Simulation summary

[HSE] BaTa2P2 [I4/mmm, No. 139]: formation enthalpy = -0.89 eV atom⁻¹
[r²SCAN] TaGe2 [P4/nmm, No. 129]: formation enthalpy = -0.13 eV atom⁻¹
[r²SCAN] KSnAs [P3m1, No. 156]: formation enthalpy = -0.49 eV atom⁻¹
[LDA] HfTaSi [P4/nmm, No. 129] (remark: doubtful: it includes the strain energy of another functional's geometry): formation enthalpy = -0.68 eV atom⁻¹
[PET-OMat-S (machine-learned potential)] BeAg2SnS4 [I-4, No. 82]: formation enthalpy = -0.45 eV atom⁻¹
[LDA] Ta2BeCo3 [R-3m, No. 166] (remark: doubtful: it includes the strain energy of another functional's geometry): formation enthalpy = -0.34 eV atom⁻¹
[PET-OMat-S (machine-learned potential)] ordered Cd0.8Zn0.2Se0.2Te0.8 [R3m, No. 160]: formation enthalpy = -0.48 eV atom⁻¹
[r²SCAN] Ca3Nb2O8 [R-3m, No. 166]: formation enthalpy = -3.11 eV atom⁻¹
[RPA@r2SCAN] KScSe2 [R-3m, No. 166]: formation enthalpy = -1.86 eV atom⁻¹
[r2SCAN+rVV10] LiAuP2 [C2/m, No. 12] (remark: doubtful: it includes the strain energy of another functional's geometry): formation enthalpy = -0.37 eV atom⁻¹
[rMS-RPBEl] Ca2AlO4 [I4/mmm, No. 139]: formation enthalpy = -2.56 eV atom⁻¹
[r²SCAN] LiInSeTe [R3m, No. 160]: formation enthalpy = -0.88 eV atom⁻¹
[SevenNet-0 (machine-learned potential)] Mg2Pd3Zn [P4/mmm, No. 123] (remark: doubtful: it relaxed to a cell whose proportions differ from the given one's by over 8%): formation enthalpy = -0.70 eV atom⁻¹
[PET-MAD-S 1.6 (machine-learned potential)] ordered In0.5Ga0.5Sn [P4/mmm, No. 123]: formation enthalpy = 0.16 eV atom⁻¹
[HSE] L12 Mn3Ge [Pm-3m, No. 221] (remark: doubtful): formation enthalpy = 0.02 eV atom⁻¹
[PET-OMAD-S (machine-learned potential)] ordered GaP0.25As0.5Sb0.25 [Amm2, No. 38]: formation enthalpy = -0.25 eV atom⁻¹
[r²SCAN] Mg4Te3O [P-43m]: formation enthalpy = -1.31 eV atom⁻¹
[LAK] β-GeTe: formation enthalpy = 0.11 eV atom⁻¹ [experiment: GeTe (R3m): formation enthalpy -7.8 kcal/mol, or -0.169 eV/atom (298 K)]
[PET-OMat-S (machine-learned potential)] RhNiSi4 [R-3m, No. 166]: formation enthalpy = -0.42 eV atom⁻¹
[HSE] Ba2Bi2O2Se3 [C2/m, No. 12]: formation enthalpy = -1.59 eV atom⁻¹
[AM05] half-Heusler LiAlSi: formation enthalpy = -0.16 eV atom⁻¹
[LDA] ordered PbS0.6Se0.4 [R-3m, No. 166]: formation enthalpy = -0.60 eV atom⁻¹
[r2SCAN+rVV10] BaPbWO6 [P312, No. 149]: formation enthalpy = -2.15 eV atom⁻¹
[SCAN] In4P2NSb [Pmm2, No. 25] (remark: doubtful: it includes the strain energy of another functional's geometry): formation enthalpy = -0.11 eV atom⁻¹
[r²SCAN] ordered Ga0.5Al0.5As0.75Sb0.25 [R3m, No. 160]: formation enthalpy = -0.45 eV atom⁻¹
[HSE] LiHfPtGa [F-43m, No. 216]: formation enthalpy = -0.97 eV atom⁻¹
[r2SCAN+D3(BJ)+SOC] Ta3NbC2Se4 [Cm] (remark: doubtful: it includes the strain energy of another functional's geometry): formation enthalpy = -0.93 eV atom⁻¹
[MACE-MPA-0 (machine-learned potential)] HfMnCu3Zn [R3m] (remark: not the ground state): formation enthalpy = -0.06 eV atom⁻¹
[GGA-PBEsol] TaAl [P-6m2, No. 187]: formation enthalpy = -0.18 eV atom⁻¹ [experiment: TaAl (phase not stated): formation enthalpy -19.2 kcal/mol (298 K)]
[r2SCAN+rVV10] CaMg2P2 [P-3m1]: formation enthalpy = -1.14 eV atom⁻¹
[vdW-DF3-opt2] AsSeBr [P2_1/m, No. 11]: formation enthalpy = -0.42 eV atom⁻¹
[LDA] ordered Cd0.4Zn0.6O [R3m, No. 160] (remark: doubtful: it includes the strain energy of another functional's geometry): formation enthalpy = -1.46 eV atom⁻¹